DFT results

Calculations on negative charge carriers (e⁻) in ordered GeSe0.5S0.5 (space group R3m, no. 160) with r2SCAN+SOC (remark: The undoped crystal's own electrons and holes change the coefficient by 10 μV/K or more up to 10¹⁹ per cm³ at 600 K and up to 10¹⁹ at 900 K, and the second set's often at heavier doping and lower temperature too. Those values hang on the gap, and on giving electrons and holes the same relaxation time. r2SCAN usually makes a gap too narrow. HSE06 gives these bands a gap of 0.64 eV) yield a S (600 K, doping 1e+18 cm⁻³) of -199 μV/K, a S (600 K, doping 1e+19 cm⁻³) of -386 μV/K, a S (600 K, doping 1e+20 cm⁻³) of -225 μV/K and a S (600 K, doping 1e+21 cm⁻³) of -76 μV/K.
Calculations on Ca5SnSe6 (calcium tin selenide) (space group C2/m, no. 12) with r2SCAN+rVV10 yield a gravimetric heat capacity at constant volume (298 K) of 0.361 J/(g K).
Calculations on Mg3MnSe4 (space group Pmn21) with r2SCAN+rVV10 yield an rms atomic displacement of magnesium per Cartesian direction at 298 K of 0.127 angstrom, an rms atomic displacement of manganese per Cartesian direction at 298 K of 0.127 angstrom and an rms atomic displacement of selenium per Cartesian direction at 298 K of 0.118 angstrom.
With r2SCAN+SOC, we obtain for Sr8P5F (space group I-4) a number density of carriers of each sign without doping at 900 K of 1.9e+16 cm⁻³.
Calculations on ordered Mg0.25Hg0.75Te (space group Pmn21, no. 31) with r2SCAN+rVV10 and r2SCAN (remark: signs depend on the cell's orientation) yield a piezoelectric matrix element d15 (strain-charge form) of -7.5 pC/N, a piezoelectric matrix element d24 (strain-charge form) of -7.6 pC/N, a piezoelectric matrix element d31 (strain-charge form) of -1.9 pC/N, a piezoelectric matrix element d32 (strain-charge form) of -2.1 pC/N and a piezoelectric matrix element d33 (strain-charge form) of 2.6 pC/N.
Calculations on Ac2(CN2)S2 (space group C2/m, no. 12) (temperature: 300 K) with r²SCAN yield a median heat-carrier MFP of 53 nm, a median velocity of the phonons responsible for heat conduction of 2.1 km/s and a median lifetime of heat-carrying phonons of 24 ps.
With r2SCAN+SOC, we obtain for hole carriers in RuMo2Se4 (ruthenium molybdenum selenide) (space group P-1, no. 2) (remark: The undoped crystal's own electrons and holes change the coefficient by 10 μV/K or more up to 10¹⁸ per cm³ at 600 K and up to 10¹⁹ at 900 K, and the second set's often at heavier doping and lower temperature too. Those values, of which some even have their sign reversed, hang on the gap, and on giving electrons and holes the same relaxation time. r2SCAN usually makes a gap too narrow. HSE06 gives these bands a gap of 0.85 eV) a S (600 K, doping 1e+18 cm⁻³) of 346 μV/K, a S (600 K, doping 1e+19 cm⁻³) of 400 μV/K, a S (600 K, doping 1e+20 cm⁻³) of 221 μV/K and a S (600 K, doping 1e+21 cm⁻³) of 97 μV/K.
Calculations on 3C-SrIrO3 with r²SCAN yield an rms displacement u_rms of O along [100] at T = 298 K of 0.103 angstrom, an rms displacement of O along the b axis at 298 K of 0.093 angstrom and an rms displacement of O along c at 298 K of 0.089 angstrom.